DFT results

- amorphous InGaZnO4, O atom (bonded to 3 In and 1 Zn; 2.80 Å from the defect) at an O vacancy holding two H (charge 0; as two H on metals; the missing O was bonded to 2 Ga and 1 Zn; nearest metals Ga at 1.7 Å, Ga at 1.9 Å, Zn at 2.0 Å, Zn at 3.8 Å and In at 3.9 Å): HSE06 on r2SCAN geometries (remark: such values missed their lab check; a learned potential made the glass) nuclear quadrupole coupling constant C_Q of ¹⁷O -1.82 MHz